Simulation summary

According to PBEsol+SOC, Au3Ni4Si in P4/mmm (at 9 GPa) (remark: doubtful: the average over energy may be far from the value at the Fermi level itself, and can even change the other way) has a DOS within ~0.2 eV of EF of 0.820 states/eV per atom. At the HSE06 level, ZrCuAl in Imma (keeping the TiCuAl lattice) shows a DOS within ~0.2 eV of EF of 0.357 states/eV per atom, a spin polarisation near the Fermi level of -2.90 % and a max. atomic spin moment ms of 0.702 μ_B. According to SOGGA, iron monosilicide (FeSi) in P21/c has a DOS within ~0.2 eV of EF of 0.889 states/eV per atom, a spin polarisation near the Fermi level of -21.05 % and a max. atomic spin moment ms of 0.800 μ_B. At the HSE06 level, Ta3Mn2Ag in P4/mmm (keeping the Hf3Mn2Ag lattice) shows a DOS within ~0.2 eV of EF of 0.580 states/eV per atom. At the HISS+SOC level, Pt5CdSi in P4/mmm shows a DOS within ~0.2 eV of EF of 0.404 states/eV per atom. According to PBEsol, ordered SrPtSi0.5Ge2.5 in Amm2 has a DOS within ~0.2 eV of EF of 0.316 states/eV per atom. At the rSCAN level, Y3GeC in Pm-3m (keeping the Y3SnC lattice) shows a DOS within ~0.2 eV of EF of 0.450 states/eV per atom. At the PBEsol level, Cr4Mo in R-3m shows a DOS within ~0.2 eV of EF of 0.717 states/eV per atom.